DFT results

| compound | symmetry | system | method | WF [eV] |
|---|---|---|---|---|
| Ta-V-W compound Ta$_2$VW$_3$ | Cmmm, #65 | (010) facet, 4.5 Å thick layer | PBE | 4.85 |